First-principles data

Task: estimate the r²SCAN+rVV10 result for F-43m BN(100) on Pnma CaSnO3(010).
Answer: work per unit area to separate the interface into two free surfaces 2.80 J m⁻², minimum distance across the interface d_min 1.39 Å and interface dipole 0.544 eV

Q: What does r²SCAN+rVV10 give for orthorhombic PtSi(011) covered by antiperovskite Ti₃AlN(100)?
A: The work per unit area to separate the interface into two free surfaces is 2.80 J m⁻², the minimum distance across the interface d_min is 2.41 Å and the CPD is -0.860 eV.

Task: estimate the r²SCAN+rVV10 result for Pbam Ru5Si3(100) on Pmn21 Cu2MgSiS4(110) (remark: this method failed a lab check: work of separation).
Answer: work per unit area to separate the interface into two free surfaces 1.52 J m⁻²

Task: estimate the r²SCAN+rVV10 result for cubic RuSi(100) covered by rhombohedral GaF₃(101̄4).
Answer: work per unit area to separate the interface into two free surfaces 1.04 J m⁻², minimum distance across the interface d_min 1.67 Å and interface dipole 2.94 eV

Q: What does r²SCAN+rVV10 give for orthorhombic YBO₃(100) covered by cubic AuZn(110) (remark: this method failed a lab check: work of separation)?
A: The work per unit area to separate the interface into two free surfaces is 1.08 J m⁻².

Task: estimate the r²SCAN+rVV10 result for rutile IrO₂(101) covered by TiSi₂(001) (Cmcm).
Answer: work per unit area to separate the interface into two free surfaces 4.06 J m⁻², minimum distance across the interface d_min 1.69 Å and CPD -0.771 eV

Task: estimate the r²SCAN+rVV10 result for Cmcm YGe(001) on R-3m Ca2PI(0001) (remark: this method failed a lab check: work of separation).
Answer: work per unit area to separate the interface into two free surfaces 0.369 J m⁻²

Task: estimate the r²SCAN+rVV10 result for tetragonal HfO₂(101) covered by rhombohedral RbHoSe₂(0001).
Answer: work per unit area to separate the interface into two free surfaces 0.198 J m⁻², minimum distance across the interface d_min 3.02 Å and interface dipole -0.864 eV

Q: What does r²SCAN+rVV10 give for rhombohedral RbLaS₂(101̄4) covered by orthorhombic PtSi(011) (remark: this method failed a lab check: work of separation)?
A: The work per unit area to separate the interface into two free surfaces is 0.912 J m⁻².

Q: What does r²SCAN+rVV10 give for I41/amd Sn(100) on I-42d ZnSnAs2(101), fit 2 (remark: this method failed a lab check: work of separation)?
A: The work per unit area to separate the interface into two free surfaces is 0.685 J m⁻².

Q: What does r²SCAN+rVV10 give for orthorhombic InSbS₃(001) covered by fcc Au(111) (remark: this method failed a lab check: work of separation)?
A: The work per unit area to separate the interface into two free surfaces is 0.533 J m⁻².

Task: estimate the r²SCAN+rVV10 result for Cmcm Sr2Ta2O7(010) on I4/mmm Ba2SnO4(001).
Answer: work per unit area to separate the interface into two free surfaces 0.687 J m⁻², minimum distance across the interface d_min 2.45 Å and interface dipole 1.10 eV